Computed values

According to r2SCAN+U, K3NpCl7 in Cm has a formation energy relative to the convex hull of 29 meV/atom and a calculated density of 2.81 g/cm3.

At the r2SCAN level, ScCo6As4 in P-6m2 shows an average Bader charge of Sc of 1.62 e, an average Bader charge of Co of 0.10 e and an average Bader charge of As of -0.56 e.

According to r2SCAN+U, Fe2Cr(PO4)3 in R-3c has a formation energy relative to the convex hull of 42 meV/atom and a calculated density of 3.53 g/cm3.

According to r2SCAN, Ti3Mn4P4 in Immm has a shear modulus G of 94.1 GPa, a Young's modulus (Y) of 227 GPa, a Poisson's coefficient ν of 0.20, a calculated density of 5.62 g/cm3, a bulk modulus of 127 GPa and an elastic anisotropy index Aᵁ of 0.11.

According to r2SCAN, orthorhombic Hf₂NiB₂ in Cmmm has a volume of 12.3 Å^3/atom.

According to r2SCAN+rVV10, CsLaMgSe3 in Cmcm has a m_h* along a of 1.0 m0, a m_h* along b of 4.9 m0 and a m*_h,∥c of 12 m0.

At the r2SCAN+rVV10 shifted to the HSE06 gap level, trigonal BaCd₂Sb₂ in P3̄m1 shows a long-wavelength index of refraction of 3.61, an ε_∞ of 13.0, a real refractive index (589 nm) of 4.78, a long-wavelength refractive-index anisotropy of 0.258, a birefringence value (Δn) at λ = 589 nm of 0.445 and an energy at which direct absorption first reaches 1 per micrometre of 0.69 eV.

According to r2SCAN, tetragonal Hf₂Au₂In in P4₂/mnm has a bare conduction-electron plasma energy E_p of 2.48 eV, an unscreened plasma energy (minimum over polarisation directions) of 1.79 eV, a first (lowest) plasmon energy of 13.06 eV, a localized surface plasmon resonance quality factor −ε_1/ε_2 at 633 nm of 0.01, a percentage of solar radiation absorbed by an opaque slab of 43 % and a light transmittance τ_v of a 10 nm layer of 20 %.

At the r2SCAN+rVV10 level, cubic Cs₄CaGe₃Br₁₂ in Im3̄m shows a η_Q(Ge) of 0.00, a magnitude of the Ge quadrupole coupling constant of 6.70 MHz and a highest ν_NQR(Ge) of 1.12 MHz.

According to r2SCAN, MnRhAu2 in P4/mmm has a Fermi-level density of states of 0.54 per eV per atom.

At the r2SCAN+rVV10 level, rhombohedral Ca₂NiRh in R3m shows a bare conduction-electron plasma energy E_p of 3.14 eV, an unscreened plasma energy (minimum over polarisation directions) of 2.94 eV, a first (lowest) plasmon energy of 9.47 eV, a percentage of solar radiation absorbed by an opaque slab of 49 %, a light transmittance τ_v of a 10 nm layer of 30 % and a spectral width of the hyperbolic regime of 0.00 eV.

According to r2SCAN, hexagonal LuRu₃B₂ in P6/mmm has a Fermi-level density of states of 0.59 per eV per atom.

According to r2SCAN, monoclinic CeTiO₄ in P2/c has a conduction-band effective mass of 11.00 m0.

At the r2SCAN+rVV10 level, monoclinic Zr₂AsSe₆ in C2/m shows a 11 component of the elastic stiffness tensor in Voigt notation of 42.9 GPa, a 12 component of the elastic stiffness tensor in Voigt notation of 21.8 GPa, a 13 component of the elastic stiffness tensor in Voigt notation of 36.0 GPa, a 22 component of the elastic stiffness tensor in Voigt notation of 93.1 GPa, a 23 component of the elastic stiffness tensor in Voigt notation of 26.1 GPa and a 33 component of the elastic stiffness tensor in Voigt notation of 49.2 GPa.

According to r2SCAN+rVV10, La3BiTe2 in Immm has a ΔH_f of -1.68 eV/atom.

At the r2SCAN+rVV10 shifted to the HSE06 gap level, triclinic C₁₇H₁₁NO₄ in P1̄ shows an energy at which direct absorption first reaches 1 per micrometre of 4.06 eV, a theoretical optical absorption onset relative to E_g of 0.07 eV, an energy at which direct absorption first reaches 10 per micrometre of 4.35 eV, a direct absorption coefficient at 589 nm of 0.00 per μm and an ideal PCE at 0.5 μm absorber thickness (direct transitions only) of 0.0 %.